{"formula": "CuGaLaO5Sr", "sg": "Cc", "xc": "hybrid DFT (HSE06)", "calculated lowest direct bandgap [eV]": 3.74}
{"formula": "potassium cerium vanadium oxide K3CeV2O8", "sg": "P-3m1", "xc": "hybrid DFT (HSE06)", "calculated lowest direct bandgap [eV]": 2.57}
{"formula": "lithium actinium palladium oxide LiAc2PdO6", "sg": "P2_1/c", "xc": "hybrid DFT (HSE06)", "calculated lowest direct bandgap [eV]": 0.61}
{"formula": "sodium copper nickel fluoride NaCuNi2F8", "sg": "Cmmm", "xc": "r²SCAN+U", "calculated lowest direct bandgap [eV]": 0.81}
{"formula": "C11H16Cl2N2OPd", "sg": "C2", "xc": "hybrid DFT (HSE06)", "calculated lowest direct bandgap [eV]": 3.99, "calculated Eg (with SOC) [eV]": 3.95}
{"formula": "I2ORu", "sg": "Immm", "xc": "hybrid DFT (HSE06)", "calculated lowest direct bandgap [eV]": 0.73}
{"formula": "silver iron chloride AgFeCl5", "sg": "C2/c", "xc": "hybrid DFT (HSE06)", "calculated lowest direct bandgap [eV]": 0.99}
{"formula": "strontium yttrium plutonium oxide Sr2YPuO6", "sg": "P2_1/c", "xc": "DFT (r2SCAN)", "calculated lowest direct bandgap [eV]": 1.35, "calculated Eg (with SOC) [eV]": 1.35}
{"formula": "ScI2Cl", "sg": "C2/m", "xc": "r²SCAN+rVV10", "calculated lowest direct bandgap [eV]": 2.29, "calculated Eg (with SOC) [eV]": 2.17}
{"formula": "hexagonal perovskite Ba3MgO9Ru2", "xc": "hybrid DFT (HSE06)", "calculated lowest direct bandgap [eV]": 2.68}
{"formula": "potassium indium molybdenum oxide K5InMo4O16", "sg": "C2/c", "xc": "DFT (r2SCAN)", "calculated lowest direct bandgap [eV]": 3.99}
{"formula": "BMg2O5Ti", "sg": "Pbam", "xc": "hybrid DFT (HSE06)", "calculated lowest direct bandgap [eV]": 2.83}
{"formula": "V3W(PO4)6", "sg": "P1", "xc": "hybrid DFT (HSE06)", "calculated lowest direct bandgap [eV]": 2.75, "calculated Eg (with SOC) [eV]": 2.74}
{"formula": "barium hafnium oxide Ba2HfO4", "sg": "Pbam", "xc": "hybrid DFT (HSE06)", "calculated lowest direct bandgap [eV]": 4.46, "calculated Eg (with SOC) [eV]": 4.40, "calculated min. direct gap (incl. SOC) [eV]": 4.45}
{"formula": "Br6Cs2NaTb elpasolite", "xc": "r²SCAN+rVV10", "remark": "4f levels left out", "calculated lowest direct bandgap [eV]": 4.76}
{"formula": "rubidium sodium cerium bromide Rb2NaCeBr6", "sg": "P2_1/c", "xc": "hybrid DFT (HSE06)", "calculated lowest direct bandgap [eV]": 4.83}